Simulation summary

- orthorhombic bismuth tin oxide in #19: r2SCAN bulk modulus 114 GPa
- orthorhombic ScNdCs2Te4 in #51: r2SCAN crystallographic density Dx 5.11 g/cm³, energy relative to competing phases 18 meV per atom
- orthorhombic RhNiTa2B2 in #31: r2SCAN formation enthalpy -0.64 eV per atom
- trigonal Sb9Te in #164: r²SCAN+D4 energy relative to competing phases 15 meV per atom, total density of states (TDOS) at EF 0.21 per eV per atom
- monoclinic PdNi2Te2 in #11: r2SCAN total magnetic moment per atom 0.00 μB/atom
- orthorhombic SnBa8O6(010) surface in #38: r2SCAN WF 2.14 eV
- orthorhombic Ga2PdHo(021) surface in #63: r2SCAN WF 3.61 eV
- monoclinic Ga2BeSiN4 in #7: r2SCAN formation enthalpy -1.01 eV per atom
- InGaSb2 in I-42d, (110) surface: r2SCAN E_surf 0.49 J m⁻²
- Cs2Na10Pt13Cu10 in C2/m: r2SCAN crystallographic density Dx 9.14 g/cm³, energy relative to competing phases 51 meV per atom, cohesive energy Ec 3.79 eV per atom, total density of states (TDOS) at EF 0.37 per eV per atom
- orthorhombic BeB2C2 in #59: r2SCAN computed energy band gap 0.42 eV
- Cu3ZnTi24Se48I in Pm: r²SCAN+rVV10 average volume per atom 24.0 Å^3/atom
- trigonal Ba23HgSb8B8O24 in #156: r2SCAN crystallographic density Dx 5.04 g/cm³, energy relative to competing phases 42 meV per atom, cohesive energy Ec 5.36 eV per atom
- monoclinic IrRuFeGe in #11: r2SCAN formation enthalpy -0.19 eV per atom
- monoclinic ZnMgAgF5 in #15: r2SCAN crystallographic density Dx 4.62 g/cm³, energy relative to competing phases 64 meV per atom, cohesive energy Ec 3.93 eV per atom
- tetragonal Re2MoAs7(211) surface in #139: r2SCAN (remark: on (211), next to Re) r2SCAN dissociative adsorption energy of H2 (adjacent fragments) -0.94 eV